First-principles data

Si, (O<sub>i</sub> + Te<sub>Si</sub>) complex, charge 0 by r²SCAN (remark: such values missed their lab check; one k-point can split like atoms by about 0.3 eV; the frozen core may make Si's shifts 10 to 20% too large) → initial-state Si 2p binding-energy shift from the perfect crystal (one atom 1.5 Å from the defect's centre) 1.11 eV, initial-state Si 2p binding-energy shift from the perfect crystal (mean over 3 atoms 3.0 Å from the defect's centre) 0.44 eV, initial-state Si 2p binding-energy shift from the perfect crystal (one atom 3.3 Å from the defect's centre) 0.09 eV, initial-state Si 2p binding-energy shift from the perfect crystal (one atom 3.4 Å from the defect's centre) 0.09 eV, initial-state Si 2p binding-energy shift from the perfect crystal (one atom 3.6 Å from the defect's centre) 0.14 eV, initial-state Si 2p binding-energy shift from the perfect crystal (mean over 2 atoms 3.8 Å from the defect's centre, the lower in value of 2 sorts there) -0.11 eV